Calculated properties

HSE06 ΔSCF on r2SCAN+rVV10 geometries predicts that a surface Hf atom (bonded to 6 O, and to F of the adsorbate; 1.4 Å below the adsorbate-free surface's top heavy atom) beside intact adsorbed XeF2 on pristine monoclinic HfO2(-111) (coverage 0.76 per nm²) (remark: its lab check passed, but had no case like this; its calibration, in a metal, may not carry over; at best metastable, as a reacted form is lower; less sure for a transition metal in a compound) has a Hf 4f7/2 binding energy (referenced to the vacuum level of the adsorbate-free surface, calibrated to one measured line) of 21.74 eV.